{"formula": "gas-phase reaction BHBr2 → BBr + HBr", "xc": "CCSD(T)//ωB97M-V", "remark": "the same calculation in ωB97M-V missed its lab check on main-group barriers; the saddle lies below the separated products", "enthalpy of activation at 298 K for a single step [kJ mol⁻¹]": 327.9}
{"formula": "(Li, Sc)-codoped w-ZnO with Li on 16.7% and Sc on 16.7% of cation sites", "case": "stress-free, Zn32Li8Sc8O48 SQS supercell, one configuration", "xc": "HSE06 hybrid DFT", "remark": "not checked against measurements", "thickness-mode electromechanical coupling coefficient kt² [%]": 28.7}